{"formula": "Li2CaTiO4", "sg": "I-42m, no. 121", "xc": "r²SCAN shifted to the HSE06 gap", "static refractive index n(0)": 1.85, "electronic dielectric constant": 3.44, "589 nm refractive index": 1.89, "optical anisotropy Δn in the long-wavelength limit": 0.012, "589 nm birefringence": 0.014, "Abbe no.": 41}
{"formula": "MnWO3Cl2", "sg": "Cmcm", "xc": "r²SCAN+U shifted to the HSE06 gap", "static refractive index n(0)": 2.00, "electronic dielectric constant": 3.99, "589 nm refractive index": 2.06, "optical anisotropy Δn in the long-wavelength limit": 0.111, "589 nm birefringence": 0.129, "Abbe no.": 21}
{"formula": "C8H13NO5S", "sg": "Cmc21, no. 36", "xc": "r²SCAN+rVV10 shifted to the HSE06 gap", "static refractive index n(0)": 1.64, "electronic dielectric constant": 2.69, "589 nm refractive index": 1.66, "optical anisotropy Δn in the long-wavelength limit": 0.096, "589 nm birefringence": 0.105, "Abbe no.": 47}
{"formula": "Ba4NpN5", "sg": "I4, no. 79", "xc": "r²SCAN shifted to the HSE06 gap", "static refractive index n(0)": 2.55, "electronic dielectric constant": 6.50, "589 nm refractive index": 2.82, "optical anisotropy Δn in the long-wavelength limit": 0.215, "589 nm birefringence": 0.271, "direct-transition absorption onset at α = 1 × 10⁴ cm⁻¹ [eV]": 2.29}
{"formula": "rhodium tribromide", "sg": "C2/m, no. 12", "xc": "r²SCAN+rVV10 shifted to the HSE06 gap", "static refractive index n(0)": 2.48, "electronic dielectric constant": 6.14, "589 nm refractive index": 2.73, "optical anisotropy Δn in the long-wavelength limit": 0.178, "589 nm birefringence": 0.238, "direct-transition absorption onset at α = 1 × 10⁴ cm⁻¹ [eV]": 2.71}
{"formula": "Cs3Tb2Br9", "sg": "R-3c, no. 167", "xc": "r²SCAN+rVV10 shifted to the HSE06 gap", "static refractive index n(0)": 1.81, "electronic dielectric constant": 3.28, "589 nm refractive index": 1.85, "optical anisotropy Δn in the long-wavelength limit": 0.022, "589 nm birefringence": 0.025, "Abbe no.": 31}
{"formula": "ZnNbF6", "sg": "P312", "xc": "r²SCAN shifted to the HSE06 gap", "static refractive index n(0)": 1.57, "electronic dielectric constant": 2.48, "589 nm refractive index": 1.60, "optical anisotropy Δn in the long-wavelength limit": 0.022, "589 nm birefringence": 0.018, "direct-transition absorption onset at α = 1 × 10⁴ cm⁻¹ [eV]": 2.40}
{"formula": "Rb3Pb2Br3Cl4", "sg": "Imm2", "xc": "r²SCAN shifted to the HSE06 gap + SOC", "static refractive index n(0)": 1.93, "electronic dielectric constant": 3.73, "589 nm refractive index": 2.17, "optical anisotropy Δn in the long-wavelength limit": 0.145, "589 nm birefringence": 0.364, "direct-transition absorption onset at α = 1 × 10⁴ cm⁻¹ [eV]": 2.18}